Simulation summary

Ir₂V₅Nb in P-4m2, No. 115 by DFT (r2SCAN) => ρ 10.78 g/cm3, mean nearest-neighbour (NN) spacing 2.469 Å, unit cell dimension a 4.822 Å, c 4.850 Å, average distance between Nb and its 14 nearest neighbours 2.817 Å, average distance between V and its 14 nearest neighbours 2.806 Å